Crystal & Case & Functional & Remark & Result \\
\hline
reaction Ru(cymene)* + O* → Ru* + cyclo[C(CH(CH3)2)CH(O)CHC(CH3)CHCH]* on Ru(0001) & cymene: p-cymene & harmonic transition-state theory on RPBE//rev-vdW-DF2 & the saddle is only one stage's, and another may be higher; DFT didn't follow the whole path & log10 of the forward rate constant in s⁻¹ (200 °C, per site at unit coverages) -18.1; log10 of the forward rate constant in s⁻¹ (300 °C, per site at unit coverages) -12.9; log10 of the forward rate constant in s⁻¹ (400 °C, per site at unit coverages) -9.3; log10 of the backward rate constant in s⁻¹ (300 °C, per site at unit coverages) 6.9 \\
Mo(111): N$_{2}$H$_{4}$* → 2 NH$_{2}$* & - & harmonic transition-state theory on r²SCAN+rVV10//rev-vdW-DF2 & the same calculation in rev-vdW-DF2 missed its lab check on barriers & log10 of the forward rate constant in s⁻¹ (200 °C) 10.4; log10 of the forward rate constant in s⁻¹ (300 °C) 11.0; log10 of the forward rate constant in s⁻¹ (400 °C) 11.3; log10 of the backward rate constant in s⁻¹ (300 °C, per site at unit coverages) -17.5; log10 of the reaction probability per collision from the gas (300 °C) 0.0 \\